Calculated properties

Mg2HgZn2Se5 (space group I-4m2)
functional: AMSET without the carriers' screening of phonons (r2SCAN's bands fitted to HSE06's, with spin-orbit coupling)
share of polar phonons in the pure crystal's scattering of holes at 600 K: 95 %
ratio of the best axis's peak power factor with holes at 600 K by AMSET to the worst axis's at that doping: 22.4
peak power factor with holes at 600 K by AMSET along the best axis: 7.8 μW/(cm K²)
conductivity with 10¹⁹ holes per cm³ at 600 K by AMSET: 6 S/cm
mobility with 10¹⁹ holes per cm³ at 600 K by AMSET: 3 cm²/(V s)

MgHg2Se3 (space group Imm2)
functional: AMSET without the carriers' screening of phonons (r2SCAN's bands fitted to HSE06's, with spin-orbit coupling)
share of polar phonons in the pure crystal's scattering of holes at 600 K: 96 %
ratio of the best axis's peak power factor with holes at 600 K by AMSET to the worst axis's at that doping: 2.0
peak power factor with holes at 600 K by AMSET along the best axis: 13.3 μW/(cm K²)
conductivity with 10¹⁹ holes per cm³ at 600 K by AMSET: 12 S/cm
mobility with 10¹⁹ holes per cm³ at 600 K by AMSET: 7 cm²/(V s)

K2PdSe2 (space group Immm)
functional: AMSET without the carriers' screening of phonons (r2SCAN's bands fitted to HSE06's, with spin-orbit coupling)
share of polar phonons in the pure crystal's scattering of holes at 600 K: 97 %
ratio of the best axis's peak power factor with holes at 600 K by AMSET to the worst axis's at that doping: 152.1
peak power factor with holes at 600 K by AMSET along the best axis: 15.8 μW/(cm K²)
conductivity with 10¹⁹ holes per cm³ at 600 K by AMSET: 9 S/cm
mobility with 10¹⁹ holes per cm³ at 600 K by AMSET: 6 cm²/(V s)

Sc3InS6 (space group R3)
functional: AMSET without the carriers' screening of phonons (r2SCAN's bands fitted to HSE06's, with spin-orbit coupling)
share of polar phonons in the pure crystal's scattering of holes at 600 K: 98 %
ratio of the best axis's peak power factor with holes at 600 K by AMSET to the worst axis's at that doping: 1.3
peak power factor with holes at 600 K by AMSET along the best axis: 8.0 μW/(cm K²)
conductivity with 10¹⁹ holes per cm³ at 600 K by AMSET: 10 S/cm
mobility with 10¹⁹ holes per cm³ at 600 K by AMSET: 6 cm²/(V s)

In4Te3 (space group Pnnm)
functional: AMSET without the carriers' screening of phonons (r2SCAN's bands fitted to HSE06's, with spin-orbit coupling)
share of polar phonons in the pure crystal's scattering of holes at 600 K: 93 %
ratio of the best axis's peak power factor with holes at 600 K by AMSET to the worst axis's at that doping: 110.7
peak power factor with holes at 600 K by AMSET along the best axis: 9.8 μW/(cm K²)
conductivity with 10¹⁹ holes per cm³ at 600 K by AMSET: 98 S/cm
mobility with 10¹⁹ holes per cm³ at 600 K by AMSET: 61 cm²/(V s)

Cu2InGaS4 (space group I-4)
functional: AMSET without the carriers' screening of phonons (r2SCAN's bands fitted to HSE06's, with spin-orbit coupling)
share of polar phonons in the pure crystal's scattering of holes at 600 K: 94 %
ratio of the best axis's peak power factor with holes at 600 K by AMSET to the worst axis's at that doping: 1.1
peak power factor with holes at 600 K by AMSET along the best axis: 29.6 μW/(cm K²)
conductivity with 10¹⁹ holes per cm³ at 600 K by AMSET: 19 S/cm
mobility with 10¹⁹ holes per cm³ at 600 K by AMSET: 12 cm²/(V s)

HgCd4Te5 (space group R3m)
functional: AMSET without the carriers' screening of phonons (r2SCAN's bands fitted to HSE06's, with spin-orbit coupling)
share of polar phonons in the pure crystal's scattering of holes at 600 K: 92 %
ratio of the best axis's peak power factor with holes at 600 K by AMSET to the worst axis's at that doping: 2.9
peak power factor with holes at 600 K by AMSET along the best axis: 6.7 μW/(cm K²)
conductivity with 10¹⁹ holes per cm³ at 600 K by AMSET: 33 S/cm
mobility with 10¹⁹ holes per cm³ at 600 K by AMSET: 21 cm²/(V s)

Cu2SiS3 (space group Cmc2_1)
functional: AMSET without the carriers' screening of phonons (r2SCAN's bands fitted to HSE06's, with spin-orbit coupling)
share of polar phonons in the pure crystal's scattering of holes at 600 K: 95 %
ratio of the best axis's peak power factor with holes at 600 K by AMSET to the worst axis's at that doping: 3.4
peak power factor with holes at 600 K by AMSET along the best axis: 21.7 μW/(cm K²)
conductivity with 10¹⁹ holes per cm³ at 600 K by AMSET: 36 S/cm
mobility with 10¹⁹ holes per cm³ at 600 K by AMSET: 22 cm²/(V s)

SbSe2 (space group C2/m)
functional: AMSET without the carriers' screening of phonons (r2SCAN's bands fitted to HSE06's, with spin-orbit coupling)
share of polar phonons in the pure crystal's scattering of holes at 600 K: 96 %
ratio of the best axis's peak power factor with holes at 600 K by AMSET to the worst axis's at that doping: 16.9
peak power factor with holes at 600 K by AMSET along the best axis: 18.2 μW/(cm K²)
conductivity with 10¹⁹ holes per cm³ at 600 K by AMSET: 48 S/cm
mobility with 10¹⁹ holes per cm³ at 600 K by AMSET: 30 cm²/(V s)

GaAlAsP (space group R3m)
functional: AMSET without the carriers' screening of phonons (r2SCAN's bands fitted to HSE06's, with spin-orbit coupling)
share of polar phonons in the pure crystal's scattering of holes at 600 K: 86 %
ratio of the best axis's peak power factor with holes at 600 K by AMSET to the worst axis's at that doping: 1.2
peak power factor with holes at 600 K by AMSET along the best axis: 33.4 μW/(cm K²)
conductivity with 10¹⁹ holes per cm³ at 600 K by AMSET: 67 S/cm
mobility with 10¹⁹ holes per cm³ at 600 K by AMSET: 42 cm²/(V s)

CaCuAs (space group P6_3/mmc)
functional: AMSET without the carriers' screening of phonons (r2SCAN's bands fitted to HSE06's, with spin-orbit coupling)
share of polar phonons in the pure crystal's scattering of holes at 600 K: 98 %
ratio of the best axis's peak power factor with holes at 600 K by AMSET to the worst axis's at that doping: 6.8
peak power factor with holes at 600 K by AMSET along the best axis: 25.6 μW/(cm K²)
conductivity with 10¹⁹ holes per cm³ at 600 K by AMSET: 162 S/cm
mobility with 10¹⁹ holes per cm³ at 600 K by AMSET: 101 cm²/(V s)

actinium mononitride (space group P6_3mc)
functional: AMSET without the carriers' screening of phonons (r2SCAN's bands fitted to HSE06's, with spin-orbit coupling)
share of polar phonons in the pure crystal's scattering of holes at 600 K: 83 %
ratio of the best axis's peak power factor with holes at 600 K by AMSET to the worst axis's at that doping: 1.3
peak power factor with holes at 600 K by AMSET along the best axis: 8.8 μW/(cm K²)
conductivity with 10¹⁹ holes per cm³ at 600 K by AMSET: 10 S/cm
mobility with 10¹⁹ holes per cm³ at 600 K by AMSET: 6 cm²/(V s)

PbSbO2Cl (space group Cmcm)
functional: AMSET without the carriers' screening of phonons (r2SCAN's bands fitted to HSE06's, with spin-orbit coupling)
share of polar phonons in the pure crystal's scattering of holes at 600 K: 99 %
ratio of the best axis's peak power factor with holes at 600 K by AMSET to the worst axis's at that doping: 3.0
peak power factor with holes at 600 K by AMSET along the best axis: 3.8 μW/(cm K²)
conductivity with 10¹⁹ holes per cm³ at 600 K by AMSET: 3 S/cm
mobility with 10¹⁹ holes per cm³ at 600 K by AMSET: 2 cm²/(V s)

Ga4SiSb2Te (space group I-42m)
functional: AMSET without the carriers' screening of phonons (r2SCAN's bands fitted to HSE06's, with spin-orbit coupling)
share of polar phonons in the pure crystal's scattering of holes at 600 K: 83 %
ratio of the best axis's peak power factor with holes at 600 K by AMSET to the worst axis's at that doping: 1.1
peak power factor with holes at 600 K by AMSET along the best axis: 37.2 μW/(cm K²)
conductivity with 10¹⁹ holes per cm³ at 600 K by AMSET: 205 S/cm
mobility with 10¹⁹ holes per cm³ at 600 K by AMSET: 128 cm²/(V s)

chalcopyrite CdSiSb2
functional: AMSET without the carriers' screening of phonons (r2SCAN's bands fitted to HSE06's, with spin-orbit coupling)
share of polar phonons in the pure crystal's scattering of holes at 600 K: 86 %
ratio of the best axis's peak power factor with holes at 600 K by AMSET to the worst axis's at that doping: 1.2
peak power factor with holes at 600 K by AMSET along the best axis: 39.9 μW/(cm K²)
conductivity with 10¹⁹ holes per cm³ at 600 K by AMSET: 269 S/cm
mobility with 10¹⁹ holes per cm³ at 600 K by AMSET: 168 cm²/(V s)

Bi2Si3O9 (space group P6_3/m)
functional: AMSET without the carriers' screening of phonons (r2SCAN's bands fitted to HSE06's, with spin-orbit coupling)
share of polar phonons in the pure crystal's scattering of holes at 600 K: 98 %
ratio of the best axis's peak power factor with holes at 600 K by AMSET to the worst axis's at that doping: 4.4
peak power factor with holes at 600 K by AMSET along the best axis: 3.9 μW/(cm K²)
conductivity with 10¹⁹ holes per cm³ at 600 K by AMSET: 2 S/cm
mobility with 10¹⁹ holes per cm³ at 600 K by AMSET: 1 cm²/(V s)